DFT results

Si₃Ge₂Sn [I4̄m2]; r2SCAN; harmonic average of the effective mass of holes over crystal directions 0.141 m₀
YAlO3 [P21/m]; LDA (remark: doubtful); harmonic average of the effective mass of holes over crystal directions 1.894 m₀
Sc₂ZnO₄ [R3m]; r²SCAN-L; harmonic average of the effective mass of holes over crystal directions 1.112 m₀
InGaBP3 [Cm]; PBEsol; harmonic average of the effective mass of holes over crystal directions 0.226 m₀; arithmetic mean of the Voigt and Reuss shear moduli 57.51 GPa; Young's modulus (Voigt–Reuss–Hill average) 143.3 GPa; Poisson's ratio (Voigt–Reuss–Hill average) 0.246; Vickers hardness (empirical model) 8.683 GPa